We ran PBEsol on the (110) facet of Sc₃RuAg₂ (space group P4/mmm) (9.2 Å film) and found that its work function φ is 3.8 eV.

When the (110) facet of Au₈Ga₂Sb (space group C2/m) (7.5 Å film) is calculated with r2SCAN (remark: doubtful: the cells may differ in a second way, such as a distortion that only some of them made, so their differences needn't come from the stated change), the work function φ is 4.7 eV.

We ran HSE06 on the (110) surface of InGa4Al (space group C2/m) (11.8 Å film) and found that its work function φ is 4.3 eV.

When the (112̄0) facet of TiTaAlN (space group P6̄m2) (4.5 Å film) is calculated with r2SCAN, the work function φ is 3.7 eV.

When a (001)-oriented slab of TiTaSn (about 7 Å thick, with Al for the outermost Sn) is calculated with r2SCAN, the work function φ is 4.5 eV.

We ran r2SCAN on the (110) facet of Ca₂Mg₃La (space group P4/mmm) (11.0 Å film) and found that its work function φ is 3.0 eV.

We ran r2SCAN+SOC on the (100) facet of Ta₂Nb₄CN₅ (space group C2/m) (11.3 Å film) and found that its work function φ is 3.6 eV.

We ran PBEsol on the (112̄0) facet of CoPdCuSn (space group P3m1) (5.8 Å film) and found that its work function φ is 4.5 eV.